{"formula": "Sr5Sb3F (112)", "sg": "I4/mcm", "case": "outermost layer Sb, subsurface Sr, from the bulk band edges", "xc": "r2SCAN+rVV10", "E_vac − E_CBM [eV]": 2.57}
{"formula": "HfGeO4", "sg": "I41/a", "case": "interstitial O, in the growth that favours it most", "xc": "r2SCAN with HSE06 band edges", "defect formation energy at the valence band maximum (q = +2) [eV]": 1.85, "defect formation energy at the valence band maximum (q = +1) [eV]": 2.51, "defect formation energy at the valence band maximum (q = 0) [eV]": 3.55, "defect formation energy at the valence band maximum (q = -1) [eV]": 7.04, "defect formation energy at the valence band maximum (q = -2) [eV]": 9.31}
{"formula": "CuBS2 (10-1)", "sg": "P21", "case": "outermost layer Cu, subsurface S, from the bulk band edges", "xc": "HSE06", "E_vac − E_CBM [eV]": 4.08}
{"formula": "gallium mononitride (GaN)", "case": "Li on the Ga site paired with Zn on the Ga site (Li(Ga)–Zn(Ga))", "xc": "HSE06", "remark": "the host may rearrange around Li_Ga–Zn_Ga(+1); a lower state of Li_Ga–Zn_Ga(+1) may be missing; shallow levels aren't counted", "highest stable charge state q_max [e]": 1}
{"formula": "ScAsS3 (001)", "sg": "Pnma", "case": "outermost layer S, subsurface As", "xc": "r2SCAN+rVV10", "outward shift δz of outer S atoms with respect to mid-slab [angstrom]": 0.07}
{"formula": "barium bismuth oxide (BaBiO3)", "sg": "Pm-3m", "case": "neutral O monovacancy (V(O)), O-rich conditions", "xc": "r2SCAN", "remark": "Another defect let the crystal relax to a form that is 4 meV per atom lower, so the crystal may be unstable, though in a metal so small a gain may come from the sampling of k-points", "defect formation enthalpy ΔH_f [eV]": 1.48}
{"formula": "Y4PTe3 (110)", "sg": "Cmmm", "case": "outermost layer half a layer of Te, subsurface Y", "xc": "r2SCAN+rVV10", "directionally averaged tensile surface stress [N/m]": 1.0}
{"formula": "barium magnesium carbonate (BaMg(CO3)2)", "sg": "R-3", "xc": "r2SCAN with HSE06 band edges", "remark": "only lower bounds", "p-type Fermi-level pinning energy relative to the valence band maximum [eV]": 0.49, "E_C − E_F at the n-type dopability limit [eV]": 2.15}
{"formula": "baddeleyite (zirconium(IV) oxide)", "case": "Mg on the Zr site paired with Mg on the Zr site (Mg(Zr)–Mg(Zr))", "xc": "HSE06", "remark": "the host may rearrange around Mg_Zr–Mg_Zr(-1)", "E(−/2−) - E_VBM [eV]": 1.65, "E_CBM - E(−/2−) [eV]": 3.56}
{"formula": "C8H7BaNO5", "sg": "P-1", "xc": "r2SCAN+rVV10", "monolayer thickness excluding van der Waals radii [angstrom]": 6.99, "interlayer spacing in the crystal [angstrom]": 6.85, "shortest interatomic distance between layers [angstrom]": 2.03}
{"formula": "SnxHf1−xSe2 (x = 0.37)", "sg": "P-3m1", "case": "substitutionally disordered alloy", "xc": "r2SCAN+rVV10", "energy of mixing [meV atom⁻¹]": 39.4, "regular-solution coefficient of the mixing energy [eV per shared site]": 0.507, "density [g/cm³]": 6.72, "relative volume deviation from Vegard's law [%]": 1.1}
{"formula": "indium gallium zinc oxide (InGaZnO4)", "sg": "P2/m", "case": "N on the O site paired with the F interstitial (N(O)–F(i)), ordered alloy phase", "xc": "r2SCAN", "remark": "N_O–F_i can rearrange into a lower defect", "E(−/2−) - E_VBM [eV]": 1.65}
{"formula": "Ti4C3N", "sg": "R-3m", "xc": "r2SCAN", "cell volume per atom [Å³ per atom]": 10.0}
{"formula": "Sr2ZnBiP (001)", "sg": "P21/m", "case": "outermost layer Sr, subsurface Bi", "xc": "r2SCAN+rVV10", "directionally averaged tensile surface stress [N/m]": -0.1}
{"formula": "CuCdAlTe3", "sg": "Cm", "case": "Cd vacancy, in the growth that favours it most", "xc": "r2SCAN+rVV10 with HSE06 band edges", "defect formation energy at the valence band maximum (q = 0) [eV]": 1.01, "defect formation energy at the valence band maximum (q = -1) [eV]": 1.11, "defect formation energy at the valence band maximum (q = -2) [eV]": 1.67}
{"formula": "Mo3Se4S2", "sg": "P3m1", "case": "Se monovacancy (V(Se)), 1b position, (x, y, z) = (1/3, 2/3, 0.08), growth chemical potentials giving the defect its lowest E_form", "xc": "r2SCAN+rVV10 with HSE06 band edges", "remark": "further charges may be stable", "defect formation energy at the valence band maximum (q = 0) [eV]": 1.66}